First-principles data

According to rVV10, HfCu2 in I4/mmm (on the lattice of HfAu2) has a density of states within about 0.2 eV of the Fermi energy of 0.604 states/eV per atom and an average band velocity magnitude at EF of 2.693 10⁵ m/s. According to optB86b-vdW, Cu2SiTe3 in Imm2 (pressure: 2 GPa) has a density of states within about 0.2 eV of the Fermi energy of 0.125 states/eV per atom. At the HISS level, URu2Si2 in I4/mmm (remark: not the ground state) shows a density of states within about 0.2 eV of the Fermi energy of 0.297 states/eV per atom, a spin polarization near the Fermi level of 3.49 % and a maximum spin magnetic moment on a single atom of 1.989 μ_B. Measurements on it find an ordered moment of 0.03 μB (CeCu2Si2 type, for U). According to HSE12s, MgTi3Ir2NiIn2 in Amm2 has a density of states within about 0.2 eV of the Fermi energy of 0.356 states/eV per atom. According to DFT-PBEsol, Sr4AgCu3 in Pmm2 (+1% strain along the [100] axis, no transverse cell relaxation) has a density of states within about 0.2 eV of the Fermi energy of 0.553 states/eV per atom, an E(ε) − E(0) of 0.277 meV/atom and an axial stress under uniaxial loading (tensile positive) of 0.448 GPa. At the DFT (LDA) level, Sn5Si4C in Imm2 shows a density of states within about 0.2 eV of the Fermi energy of 0.216 states/eV per atom. According to mBEEF, HgGeBi2 in I-42d (uniaxial [110] strain of +1.6%) has a density of states within about 0.2 eV of the Fermi energy of 0.180 states/eV per atom. According to DFT (LDA), Pd3Au in Cmmm has a density of states within about 0.2 eV of the Fermi energy of 1.440 states/eV per atom and an average band velocity magnitude at EF of 2.812 10⁵ m/s.